When an O vacancy near the interface of amorphous La2O3 on amorphous SiO2 (0.5 Å into the amorphous La2O3 from interface 1) is calculated with HISS (remark: one site in one model; shallow levels aren't counted; a nearby site is lower; a lower state of another sort isn't counted; a lower structure may be missing), the stable charge with the Fermi level at the VBM of amorphous La2O3 is 2 e and the stable charge with the Fermi level at the CBM of amorphous La2O3 is 0.00 e.